Simulation summary

compound	symmetry	case	functional	Bader charge of the H atom (defect charge +1) [e]	Bader charge of the H atom (defect charge -1) [e]
MgZnSe2	P-4m2	H on Se's site, an ordered alloy	r²SCAN+rVV10	-0.82	-0.84